According to PBEsol, ZrMo7Si8 (space group Pmmm) (on the lattice of ZrTi7Si8) has a density of states within about 0.4 eV of the Fermi level of 0.759 states/eV per atom.
According to LDA, Cu1 Mo2 (space group P-3m1, trigonal) has a density of states within about 0.4 eV of the Fermi level of 0.918 states/eV per atom.
According to LDA, Mg1 O8 V4 (space group F-43m, cubic) has a density of states within about 0.4 eV of the Fermi level of 0.568 states/eV per atom, a spin polarisation near the Fermi level of 49.94 % and a largest spin moment on one atom of 1.351 μB.
At the optB88-vdW level, Hf2 Ni3 Si4 (space group Cmce, orthorhombic) (+3% biaxial strain in (001), no Poisson relaxation) shows a density of states within about 0.4 eV of the Fermi level of 0.444 states/eV per atom, an energy relative to the unstrained cell of 27.03 meV/atom and a mean in-plane stress, positive in tension of 9.686 GPa.